DFT results

[r²SCAN ΔSCF on r²SCAN+rVV10 geometries] low-cristobalite SiO2 (101) facet terminated by single silanols at 4.9/nm², Si atom (in Cl5Si2; bonded to 3 Cl and Si) of the adsorbed product of the step O-H* + Si2Cl6 → O-Si(SiCl3)Cl2* + HCl (SiCl3 = trichlorosilyl), θ = 0.61 nm⁻² (remark: not checked against measurements; the product may have lower forms): core-level Si 2p3/2 binding-energy shift (relative to Si bonded to 3 Cl and Si in gaseous Si2Cl6) = -0.41 eV, initial-state part of the Si 2p3/2 shift (relative to Si bonded to 3 Cl and Si in gaseous Si2Cl6) = 0.16 eV, final-state (screening) part of the Si 2p3/2 shift (relative to Si bonded to 3 Cl and Si in gaseous Si2Cl6) = -0.57 eV
[r²SCAN] Al (aluminum) (Fm-3m), interstitial O atom (O_i), most stable position, O coordination: 4 Al: vibrational energy ħω of O in the fixed host (lowest of three modes) = 57 meV, vibrational energy ħω of O in the fixed host (middle of three modes) = 57 meV, vibrational energy ħω of O in the fixed host (highest of three modes) = 57 meV
[ωB97X-D3(BJ)] gaseous HfF4(C2H4)⁻, doublet, anion of: (ethylene)tetrafluorohafnium: zero-point energy = 1.591 eV
[transition-state theory on r²SCAN+rVV10] a single Rh adatom on Cu(110) (remark: this method missed its lab check on barriers): rate per path of hopping in the easiest direction (25 °C) = 140000 s⁻¹, rate per path of hopping in the easiest direction (100 °C) = 3.9e+06 s⁻¹, rate per path of hopping in the easiest direction (250 °C) = 1.8e+08 s⁻¹, rate per path of hopping in the easiest direction (400 °C) = 1.5e+09 s⁻¹
[r²SCAN+rVV10//rev-vdW-DF2] elementary step Al(CH3)F2* + * → AlF2* + CH3* on Mo(111) (remark: this method puts whole depositions too far uphill): reaction energy (each species adsorbed separately) = 0.22 eV
[r²SCAN+rVV10] rearranged bare monoclinic HfO2(001) after adsorption of 8.5 HBr/nm², A = 1.05 nm² per surface cell (remark: a rebuilt layer, which a real surface needn't reach): mean Bader charge before the modification (surface Hf bonded to 1 Br of the added atoms) = 2.65 e, mean Bader charge after the modification (surface Hf bonded to 1 Br of the added atoms) = 2.71 e, mean length of the intact back bonds to O before the modification (surface Hf bonded to 1 Br of the added atoms) = 2.106 Å, mean length of the intact back bonds to O after the modification (surface Hf bonded to 1 Br of the added atoms) = 2.129 Å
[rev-vdW-DF2 with HSE06 band edges] rutile magnesium fluoride, S substituting for F (S_F), chemical potentials referenced to the elemental phases (remark: not checked against measurements): formation energy with Fermi level in mid gap = 7.40 eV, most stable charge with Fermi level in mid gap = 0.00 e
[scalar-relativistic r²SCAN] an isolated pair of neutral S and Fe atoms, lowest electronic state found: highest occupied orbital energy (0.2 Å apart) = -6.16 eV, highest occupied orbital energy (0.25 Å apart) = -4.52 eV, highest occupied orbital energy (0.3 Å apart) = -4.02 eV, highest occupied orbital energy (0.35 Å apart) = -2.88 eV, highest occupied orbital energy (0.4 Å apart) = -4.76 eV, highest occupied orbital energy (0.45 Å apart) = -3.54 eV
[HSE06] missing O atom near the interface of SiO2 with 4H-SiC(11-20), 1.7 Å into the amorphous SiO2 from interface 2, at a site bonded to 2 Si, Fermi level at the VBM of 4H-SiC, against O2 molecules (remark: one site in one model; the carrier is trapped on other atoms nearby; the defect moves or rebonds away from this site; not checked against measurements): formation energy (charge -2) = 12.71 eV
[ωB97X-D3(BJ)] gaseous WOI2, name: diiodooxotungsten: Hirshfeld charge on the W atom = 0.47 e, Hirshfeld charge on the O atom = -0.28 e, Hirshfeld charge on each I atom = -0.10 e, Hirshfeld spin population on the W atom = 1.83, Hirshfeld spin population on the O atom = -0.05, Hirshfeld spin population on each I atom = 0.11
[r²SCAN] low-density amorphous InGaZnO4 (4.75 g/cm³), O atom (bonded to 2 In and 1 Zn; 3.85 Å from the defect) at interstitial H (charge -1; as H on metal; nearest metals In at 1.8 Å, Ga at 2.7 Å, Zn at 2.8 Å, Ga at 3.1 Å and In at 3.3 Å) (remark: not checked against measurements; a learned potential made the glass; usually not the lowest form at this charge; without the cell's charged background, about 0.2 eV higher per unit of positive charge; with the core hole its sign may differ): initial-state O 1s binding-energy shift (relative to its element's mean in the defect-free film) = -0.30 eV, initial-state O 1s binding-energy shift (relative to the same atom without the defect) = -0.02 eV
[r²SCAN with HSE06 band edges] cuprite (dicopper oxide), Mo substituting for Cu (Mo_Cu) (remark: a charge may not be stable): highest stable charge = 2 e